Simulation summary

[r2SCAN] Lu3Mg2CrS8 (R-3m): site magnetic moment (max.) = 2.84 μB, saturation magnetic polarisation J_s = 0.00 T, min(E_non-FM) − E_FM = -5 meV per magnetic atom
[r2SCAN] Cr8O21 (P-1): V/N = 13.9 Å³ per atom
[r2SCAN] chalcopyrite CdSiAs2 (I-42d): r2SCAN electronic dielectric constant = 11.40; vs experiment: electronic permittivity = 11.6 (in the basal plane)
[r2SCAN] NaSrBP2O8 (Cc): formation energy per atom = -2.70 eV per atom
[r2SCAN] orthorhombic Sr₃Pt₄Cd₇ (Immm): G-modulus = 22 GPa, Young's modulus E = 59 GPa
[r2SCAN] HfCu6Al6 (Immm): G-modulus = 86 GPa, Young's modulus E = 214 GPa
[r2SCAN] tetragonal Zn₂PI (I-42d): κ_lat along the a axis at room temperature from the phonon Boltzmann equation in r2SCAN = 1.03 W m⁻¹ K⁻¹, b-axis κ_l at room temperature obtained by solving the BTE with the r²SCAN functional = 1.03 W m⁻¹ K⁻¹, c-axis κ_lat at room temperature from first-principles Boltzmann transport (r²SCAN) = 1.12 W m⁻¹ K⁻¹, mean free path above which phonons carry half of the heat at room temperature (Boltzmann transport, r²SCAN) = 6.7 nm, direction-averaged phonon thermal conductivity of the isotopically pure crystal at room temperature from the Boltzmann transport equation with r2SCAN = 1.07 W m⁻¹ K⁻¹, four-phonon (4ph) share of scattering among the phonons responsible for heat transport at room temperature from the Peierls–Boltzmann equation in r2SCAN = 27.2 %
[r²SCAN+rVV10] SrAs2O6 (P63/mcm): G-modulus = 64 GPa, Young's modulus E = 165 GPa
[r²SCAN with the coupling to phonons] orthorhombic Ba₂Zn₃In₅ (Ibam): Sommerfeld coefficient γ (r2SCAN, SOC-corrected where applicable) = 13.71 mJ/(mol K²)
[a learned potential, quasi-harmonic to first order, on a structure that the potential relaxed and DFT didn't] orthorhombic ZnTi₄N₃ (Cmcm): linear thermal expansion coefficient α_c at room temperature calculated with a machine learning interatomic potential = 6.9 ×10⁻⁶ K⁻¹
[r²SCAN+D4] orthorhombic TiSCl (Pmmn): site magnetic moment (max.) = 0.54 μB, saturation magnetic polarisation J_s = 0.00 T, absolute DOS spin polarization at E_F = 0.00 %, min(E_non-FM) − E_FM = -15 meV per magnetic atom
[r2SCAN] (01-1)-oriented triclinic Ni₇PtSi₈ surface (P-1), without spin polarization: surface energy per unit area = 1.86 J m⁻²
[r2SCAN] hexagonal VGe₂ (P6₂22): formation energy per atom = -0.13 eV per atom
[vdW-DF3-opt2] Pt2InSe3 (P-3m1): formation energy per atom = -0.43 eV per atom
[r2SCAN] monoclinic NdYBr₃ (C2/m): r2SCAN electronic dielectric constant = 7.41
[r²SCAN+U] triclinic Cu₃Ta₂O₈ (P-1): net spin moment = 0.00 Bohr magnetons per atom
[r²SCAN+U with the gap of HSE06, with independent particles] delafossite CuFeO₂ (R-3m): extinction coefficient κ of the film at a wavelength of 365 nm = 0.78, n (film, λ = 365 nm) = 2.79
[r2SCAN] monoclinic Sc₂Ti₂N₃ (C2/m): crystallographic density D_x = 4.50 g/cm3, decomposition energy ΔE_d (compound minus competing phases) = 40 meV/atom, cohesive energy = 6.36 eV per atom, electronic DOS g(E_F) = 0.39 per eV per atom
[HSE06 with spin-orbit coupling where it matters, at 300 K] monoclinic AgZnGaS₃ (Cm): hole density-of-states effective mass (HSE06) = 2.27 m_e
[r2SCAN] orthorhombic MnPd₂Cu₅ (Pbam): incompressibility = 157 GPa
[HSE06] tetragonal CaZn₃Se₄ (I-42m): net spin moment = 0.00 Bohr magnetons per atom
[r2SCAN] (011)-oriented orthorhombic Th₅GeSe₄ surface (Immm): surface energy per unit area = 0.97 J m⁻²
[r²SCAN+rVV10] zincblende AlN: maximum M_2 (longitudinal acoustic mode) = 0.52 10⁻¹⁵ s³/kg, largest Brillouin scattering figure of merit n⁷p²/ρv = 43.8 10⁻⁹ m² s/kg, pressure dependence of the mean index of refraction d⟨n⟩/dP = -1.77 10⁻³ per GPa, maximum stress-optic constant C = 2.00 per TPa
[linear response in r²SCAN] orthorhombic Sr₂CuGa (Amm2), spin-orbit: if heavy: electron-phonon coupling strength = 0.46